Simulation summary

Calculations on gaseous FeH(CO)2⁻ (triplet, anion of: dicarbonylhydridoiron) with ωB97X-D3(BJ) yield a Hirshfeld charge on the Fe atom of -0.12 e, a Hirshfeld charge on the H atom of -0.26 e, a Hirshfeld charge on each carbonyl ligand of -0.31 e, a Hirshfeld spin population on the Fe atom of 2.53, a Hirshfeld spin population on the H atom of 0.02 and a Hirshfeld spin population on each carbonyl ligand of -0.27. Calculations on the reaction CH2C(O)CHC(CH2)O* → CH2CCHC(CH2)O* + O* on Ni/Si-terminated NiSi(010) (axes b < a < c) with harmonic transition-state theory on r2SCAN+rVV10//rev-vdW-DF2 (remark: the same calculation in rev-vdW-DF2 missed its lab check on barriers) yield a log10 of the forward rate constant in s⁻¹ (200 °C) of -3.0, a log10 of the forward rate constant in s⁻¹ (300 °C) of -0.2, a log10 of the forward rate constant in s⁻¹ (400 °C) of 1.9 and a log10 of the backward rate constant in s⁻¹ (300 °C, per site at unit coverages) of -7.5. With PBE0-D3(BJ), we obtain for gaseous CH3C(CH2)OH a dipole moment of 0.49 D, a HOMO energy of -6.62 eV, a computed HOMO-LUMO gap of 6.40 eV, a zero-point energy of 223.0 kJ/mol and a standard entropy at 298 K of 287 J/(mol K). Calculations on 3-atom iridium cluster on the (0001) surface of ruthenium (no chemical reaction with the support) with r2SCAN+rVV10 (remark: this method missed its lab check) yield an energy of the heaped or upright form less the flat-lying form of 1.80 eV.